{"compound": "(110)-oriented silicon in which every top surface atom carries one H atom", "system": "etch step (*Si)SiF3 + HCl(g) → *SiH + SiClF3(g) (HCl breaking the last Si-Si back bond; once the site has reacted with 2 HF), 1.25 nm² slab model", "method": "HSE06-D3(BJ)//r2SCAN+rVV10", "remark": "not checked against measurements", "adsorption energy E_ads before reaction (negative = exothermic) [eV]": -0.20}
{"compound": "Ge(100)-(2×1), with one SH and one H on each dimer, and every SH on the same side of the row", "system": "reaction S-H* + Si2Cl6 → S-Si(SiCl3)Cl2* + HCl (first ligand exchange; SiCl3 = trichlorosilyl), 1.28 nm² cell", "method": "rev-vdW-DF2//r2SCAN+rVV10", "remark": "not checked against measurements", "E_ads before reaction (negative = bound) [eV]": -0.38, "reaction energy ΔE, separated reactants → separated products [eV]": 0.24, "E(separated products, best site found) − E(separated reactants) [eV]": 0.00, "reaction energy to the adsorbed product state, referenced to the separated reactants, before desorption [eV]": 0.15, "desorption energy of the gaseous product [eV]": 0.08}
{"compound": "α-cristobalite SiO2(101) with a surface chlorine density of 4.9 nm⁻²", "system": "etch step (*O)SiCl3 + HF(g) → *OH + SiCl3F(g) (HF breaking the last Si-O back bond; once the site has reacted with 2 HCl), 1.63 nm² slab model", "method": "RPBE//r2SCAN+rVV10", "remark": "not checked against measurements", "adsorption energy E_ads before reaction (negative = exothermic) [eV]": 0.25, "overall reaction energy (isolated reactants to isolated products) [eV]": -0.98, "E(separated products) − E(separated reactants) at the best site found [eV]": -1.03, "E(adsorbed products) − E(separated reactants) [eV]": -0.65, "desorption energy of the gas-phase product [eV]": -0.34}